Calculated properties

DFT (r2SCAN) gives U2Co2In in P4/mbm a second-order elastic constant C11 of 115 GPa, a second-order elastic constant C12 of 62.5 GPa, a second-order elastic constant C13 of 94.1 GPa, a second-order elastic constant C33 of 108 GPa, a second-order elastic constant C44 of 46.8 GPa and a second-order elastic constant C66 of 49.1 GPa.
DFT (r2SCAN) predicts that GaCu₇ in Fm3̄m has a second-order elastic constant C11 of 193 GPa, a second-order elastic constant C12 of 138 GPa and a second-order elastic constant C44 of 86.7 GPa.
r2SCAN+rVV10 predicts that TaZrTe₄ in C2/m has a second-order elastic constant C11 of 40.5 GPa, a second-order elastic constant C12 of 17.7 GPa, a second-order elastic constant C13 of 15.6 GPa, a second-order elastic constant C22 of 92.9 GPa, a second-order elastic constant C23 of 12.2 GPa and a second-order elastic constant C33 of 82.3 GPa.
DFT (r2SCAN) predicts that Mo₂Sc₅C₇ in Cmmm has a second-order elastic constant C11 of 405 GPa, a second-order elastic constant C12 of 102 GPa, a second-order elastic constant C13 of 62.4 GPa, a second-order elastic constant C22 of 331 GPa, a second-order elastic constant C23 of 89.0 GPa and a second-order elastic constant C33 of 334 GPa.
DFT (r2SCAN) predicts that VNbMnSe₄ in Cm has a second-order elastic constant C44 of 50.3 GPa, a second-order elastic constant C55 of 36.4 GPa, a second-order elastic constant C66 of 27.9 GPa, a second-order elastic constant C15 of -8.3 GPa, a second-order elastic constant C25 of 8.9 GPa and a second-order elastic constant C35 of -2.5 GPa.
DFT (r2SCAN) gives TlCu2O2(SeO4)2 in C2/m a second-order elastic constant C11 of 49.2 GPa, a second-order elastic constant C12 of 16.2 GPa, a second-order elastic constant C13 of 16.3 GPa, a second-order elastic constant C22 of 64.8 GPa, a second-order elastic constant C23 of 15.0 GPa and a second-order elastic constant C33 of 25.8 GPa.
DFT (r2SCAN) gives Pt5CuSi in P4/mmm a second-order elastic constant C11 of 313 GPa, a second-order elastic constant C12 of 214 GPa, a second-order elastic constant C13 of 184 GPa, a second-order elastic constant C33 of 293 GPa, a second-order elastic constant C44 of 79.0 GPa and a second-order elastic constant C66 of 124 GPa.
r2SCAN+rVV10 gives IrSr₂Si in R3m a second-order elastic constant C11 of 81.6 GPa, a second-order elastic constant C12 of 47.1 GPa, a second-order elastic constant C13 of 10.9 GPa, a second-order elastic constant C33 of 49.3 GPa, a second-order elastic constant C44 of 3.9 GPa and a second-order elastic constant C14 of 1.8 GPa.
r2SCAN+U gives Nb₂CrBa₃O₉ in P3̄m1 a second-order elastic constant C11 of 311 GPa, a second-order elastic constant C12 of 104 GPa, a second-order elastic constant C13 of 105 GPa, a second-order elastic constant C33 of 313 GPa, a second-order elastic constant C44 of 104 GPa and a second-order elastic constant C14 of -1.3 GPa.
DFT (r2SCAN) predicts that BeGeAsP in Cc has a second-order elastic constant C11 of 178 GPa, a second-order elastic constant C12 of 21.6 GPa, a second-order elastic constant C13 of 51.0 GPa, a second-order elastic constant C22 of 178 GPa, a second-order elastic constant C23 of 50.9 GPa and a second-order elastic constant C33 of 151 GPa.
DFT (r2SCAN) gives Co₆Mn₅Ti in Immm a second-order elastic constant C44 of 129 GPa, a second-order elastic constant C55 of 81.3 GPa and a second-order elastic constant C66 of 133 GPa.
r2SCAN+U predicts that CoMg₁₄CaO₁₆ in Pmmm has a second-order elastic constant C11 of 295 GPa, a second-order elastic constant C12 of 93.4 GPa, a second-order elastic constant C13 of 93.1 GPa, a second-order elastic constant C22 of 303 GPa, a second-order elastic constant C23 of 98.0 GPa and a second-order elastic constant C33 of 298 GPa.
DFT (r2SCAN) gives LiMoO₆P in P2₁/c a second-order elastic constant C46 of -1.4 GPa.
DFT (r2SCAN) gives Rh7Ir3 in C2/m a second-order elastic constant C11 of 569 GPa, a second-order elastic constant C12 of 217 GPa, a second-order elastic constant C13 of 150 GPa, a second-order elastic constant C22 of 504 GPa, a second-order elastic constant C23 of 217 GPa and a second-order elastic constant C33 of 570 GPa.
r2SCAN+rVV10 predicts that LuTlTe₂ in R3̄m has a second-order elastic constant C11 of 68.3 GPa, a second-order elastic constant C12 of 17.9 GPa, a second-order elastic constant C13 of 25.9 GPa, a second-order elastic constant C33 of 62.2 GPa, a second-order elastic constant C44 of 30.4 GPa and a second-order elastic constant C14 of 13.0 GPa.
DFT (r2SCAN) predicts that In₆AgY in Cmmm (remark: elastically unstable) has a second-order elastic constant C44 of 0.9 GPa, a second-order elastic constant C55 of 23.8 GPa and a second-order elastic constant C66 of -13.6 GPa.